formula	symmetry	case	theory	remark	result
Sr₂MgB₂O₆	C2/m, monoclinic	-1.5% equibiaxial strain in (010)	WC	doubtful	reciprocal of the direction-averaged inverse hole effective mass 2.362 m_e
PtTe₂ (platinum ditelluride)	-	2D sheet, strained +4% along both in-plane axes	optB88-vdW	-	computed lowest direct bandgap 0.782 eV
GeSi₉	R3m, rhombohedral	-	PET-OMAD-S (machine-learned potential)	-	arithmetic mean of the Voigt and Reuss shear moduli 49.44 GPa; E_VRH 124.4 GPa; elastic stiffness constant C11 159.1 GPa; elastic stiffness constant C12 53.47 GPa; elastic stiffness constant C13 44.56 GPa; elastic stiffness constant C33 167.3 GPa
Ga₃AlP₂As₂	Cm, monoclinic	ε_[001] = -1.5%, uniaxial	HSEsol	-	computed lowest direct bandgap 1.875 eV
MgZn₂O₃	Cm, monoclinic	ε_[100] = +0.8%, uniaxial	DFT (PBE)	doubtful: the differences between the cells may be largely numerical noise or rounding	average electron effective mass 0.23 m_e
inverse perovskite strontium lithium hydride	-	-	PET-MAD-S 1.6 (machine-learned potential)	-	arithmetic mean of the Voigt and Reuss shear moduli 47.39 GPa; E_VRH 99.92 GPa; elastic stiffness constant C11 92.86 GPa; elastic stiffness constant C12 9.61 GPa; elastic stiffness constant C44 51.68 GPa; Hill-averaged Poisson ratio 0.054
Ta2TiVC4	P2/m	-	r2SCAN meta-GGA	-	mean density of states in a window of roughly ±0.2 eV centred on EF 0.384 states/eV per atom
Ga4NSb3	Amm2	-	DFT (PBE)	-	mean density of states in a window of roughly ±0.2 eV centred on EF 0.306 states/eV per atom